Fe2VCSn (P4/mmm)
functional: LDA
remark: not the ground state; doubtful: it includes the strain energy of another functional's geometry
E_form: -0.08 eV/atom

Y₅Zn₆Zr (Immm)
functional: HSE
remark: doubtful: it includes the strain energy of another functional's geometry
E_form: -0.35 eV/atom